Simulation summary

C10H6N2O4 in P-1 / r2SCAN+D3(BJ) / lattice constant a: 7.116 Å / lattice constant b: 7.558 Å / lattice constant c: 9.109 Å / density: 1.655 g/cm³ / mean distance to the nearest neighbour: 1.176 Å
MgIn2S3 in #164, constrained to the MgY2S3 lattice / PBEsol / bulk modulus: 84 GPa
RhLiZnGa in #6 / MACE-MPA-0 (machine-learned potential) / volume: 14.2 Å³/atom
Ga4Al3N4As3 in #160 / r2SCAN / density of states within about 0.4 eV of the Fermi level: 0.075 states/eV per atom
SbGa3Se4Te2 in Cm, +1.6% uniaxial strain along [100], other dimensions held / r2SCAN (remark: doubtful) / hole mass (harmonic mean over directions): 0.862 m_e
V6PdPt in #200 / SevenNet-l3i5 (machine-learned potential) / bulk modulus: 196 GPa
Sc3RuCo2Ga3 in #189 / PBEsol / formation energy: -0.54 eV/atom
Mg4S2I3Br in Cm, on the lattice of Mg4Se2I3Br / EV93 / hole mass (harmonic mean over directions): 0.660 m_e
C6H14Cl4CoAs2 in P21/c / HSE06+D3 / largest spin moment on one atom: 2.638 μB
Ga3AlBP5 in #160 / GFN1-xTB (tight binding) / elastic constant C44: 37.52 GPa / Poisson's ratio (Hill average): 0.292 / Vickers hardness (empirical estimate): 5.836 GPa / longitudinal speed of sound in a polycrystal: 6.316 km/s / transverse speed of sound in a polycrystal: 3.422 km/s / elastic Debye temperature: 417.3 K
ordered CuMg0.25Cd0.75Bi in #215 / rSCAN / density of states within about 0.4 eV of the Fermi level: 0.303 states/eV per atom
gold trichloride in #14, sheared by +4.5% between the [001] and [010] axes / rev-vdW-DF2 / onset of strong absorption (10 per μm): 1.532 eV / reflectance at 589 nm: 28.50 % / refractive index at 589 nm: 2.245 / extinction coefficient at 589 nm: 1.425 / refractive index at 193 nm: 2.013 / extinction coefficient at 193 nm: 0.275
Cr3Au5 in #65 / PET-OMat-S (machine-learned potential) (remark: not the ground state) / volume: 17.2 Å³/atom
MnAl2B2 in #127 / PBEsol / bulk modulus: 202 GPa
C26H12Cl4GaTe14 in #11 / rVV10 / volume: 19.2 Å³/atom
BAlPSb in #24 / PET-OMat-S (machine-learned potential) / bulk modulus: 83 GPa
TaCoGa2 in #63 / vdW-DF2 / formation energy: 0.01 eV/atom
Pb5Si4C in #44, constrained to the Sn5Si4C lattice / r2SCAN / density of states within about 0.2 eV of the Fermi level: 0.335 states/eV per atom
BaSbH in #1, biaxially strained by +1.5% in the (010) plane / AM05 / calculated band gap: 0.27 eV
BaOsGeO6 in #149 / PBEsol / volume: 14.4 Å³/atom
AuCuZn2 in #59, biaxially strained by -2.4% in the (001) plane / PBEsol / lowest optical phonon at the zone centre (negative if imaginary): 63.32 cm⁻¹
indium selenide iodide in #156, constrained to the InSeBr lattice / rev-vdW-DF2 / electron effective mass: 0.29 m_e
NbAu6Ag in C2/m / r2SCAN / volume: 17.5 Å³/atom
GaAlTe3 in #36 / MACE-MPA-0+D3(BJ) (machine-learned potential) / shear modulus (Hill average): 15.44 GPa / Young's modulus (Hill average): 40.21 GPa / Poisson's ratio (Hill average): 0.302
LaY2Ni4Zn2 in #12 / r2SCAN / calculated band gap: 0.00 eV
zircon-type scandium orthovanadate in #141, -1.2% [001] uniaxial strain / HSE06 / mean transverse strain: 0.382 %
SrNiGe2 in Cmcm / SevenNet-l3i5 (machine-learned potential) / volume: 20.2 Å³/atom
RuAuNi4Si6 in Pmm2 / PBEsol / elastic Debye temperature: 459.5 K
PdCrO4 in #65, spin-parallel state / r2SCAN / density of states within about 0.4 eV of the Fermi level: 0.344 states/eV per atom / spin polarisation near the Fermi level: 83.48 % / largest spin moment on one atom: 2.135 μB
RhAl2 in #225 / r2SCAN / bulk modulus: 136 GPa
Zr4MoN5 in #166 / rMS-RPBEl / volume: 11.7 Å³/atom
Co2Au2InSb in #187 / SevenNet-l3i5 (machine-learned potential) (remark: without LO-TO splitting) / highest zone-center phonon: 183 cm-1